DFT results

Hg4SeTe3 (space group R3m), uniaxial [0001] strain of +1%, laterally clamped
functional: DFT (PBE)
ΔE vs. the undeformed cell: 0.670 meV/atom
uniaxial stress σ (positive in tension): 0.622 GPa

TaSi5C6 (space group P3m1), (11-20) biaxial strain, ε = -1.6%
functional: PET-OMat-S (machine-learned potential)
ΔE vs. the undeformed cell: 8.905 meV/atom
average in-plane normal stress (+ tensile, − compressive): -8.137 GPa

LiF, +1% [001] uniaxial strain
functional: DFT (PBE)
ΔE vs. the undeformed cell: 0.121 meV/atom
uniaxial stress σ (positive in tension): 0.822 GPa

InGa2As3 (space group I-4m2), -0.8% biaxial strain in the (001) plane
functional: RPBE
ΔE vs. the undeformed cell: 1.083 meV/atom
average in-plane normal stress (+ tensile, − compressive): -0.731 GPa

Cd2PI (space group P3m1), +2% [11-20] uniaxial strain
functional: DFT-LDA
ΔE vs. the undeformed cell: 1.729 meV/atom
uniaxial stress σ (positive in tension): 0.948 GPa

TiTaNb5Ru7 (space group Amm2), uniaxial [100] strain of +2%, laterally clamped
functional: DFT (PBE)
remark: doubtful
ΔE vs. the undeformed cell: 7.347 meV/atom

SnSi4C5 (space group I-4m2), shear strain of +1.8% between the [100] and [001] directions
functional: MACE-MPA-0 (machine-learned potential)
ΔE vs. the undeformed cell: 1.843 meV/atom
shear stress τ: 2.846 GPa

epsilon-TaN (space group P-62m), (0001) biaxial strain, ε = +3%
functional: AM05
ΔE vs. the undeformed cell: 43.16 meV/atom
average in-plane normal stress (+ tensile, − compressive): 19.36 GPa

Mg2AsI (space group R3m), (0001) biaxial strain, ε = -3%
functional: PET-OMAD-S (machine-learned potential)
ΔE vs. the undeformed cell: 15.07 meV/atom
average in-plane normal stress (+ tensile, − compressive): -2.628 GPa

Mn2AuAl (space group Pmmm), +1.5% biaxial strain in the (001) plane, other dimensions held
functional: DFT (PBEsol)
remark: doubtful
ΔE vs. the undeformed cell: 4.769 meV/atom

TaVO5 (space group Cm), +3% [100] uniaxial strain
functional: PET-OMAD-S (machine-learned potential)
ΔE vs. the undeformed cell: 6.464 meV/atom
uniaxial stress σ (positive in tension): 5.527 GPa

Na2Sb2TeSe3 (space group Pm), -3% biaxial strain in the (001) plane
functional: DFT (PBEsol)
ΔE vs. the undeformed cell: 12.60 meV/atom
average in-plane normal stress (+ tensile, − compressive): -2.504 GPa